First-principles data

a (100)-oriented LaRu2Ge2 surface (space group I4/mmm, #139) (slab thickness = 6.4 Å) was studied in PET-OMat-S (machine-learned potential), where its E_surf equals 1.7 J/m2.

a (100)-oriented Tl2HSBr surface (space group P21/m, #11) (slab thickness = 12.0 Å) was studied in DFT-HSE06, where its E_surf equals 0.1 J/m2.

The (100) surface of Na2UO4 (space group Pbam) (11.4 Å film) was studied in DFT-r2SCAN, where its E_surf equals 0.6 J/m2.

a (11-20)-oriented RbPdF6 surface (space group R-3m, #166) (slab thickness = 3.9 Å) was studied in r2SCAN+rVV10, where its E_surf equals 0.2 J/m2.

a (100)-oriented ScAu3 surface (space group Pmmn, #59) (slab thickness = 9.6 Å) was studied in PET-OMat-S (machine-learned potential), where its E_surf equals 1.0 J/m2.

Within PBEsol+D3(BJ), a (010)-oriented Cs2Li3Br5 surface (space group C2/m, #12) (slab thickness = 8.7 Å) (remark: doubtful: it includes the strain energy of another functional's geometry) is found to have an E_surf of 0.3 J/m2.

Within DFT-PBEsol, a (10-10)-oriented Y3Zn2Ga surface (space group P-3m1, #164) (slab thickness = 8.6 Å) is found to have an E_surf of 1.3 J/m2.

The (001) surface of Mg2Y (space group I41/amd) (20.6 Å film) was studied in mBEEF (remark: doubtful: it includes the strain energy of another functional's geometry), where its E_surf equals 0.8 J/m2.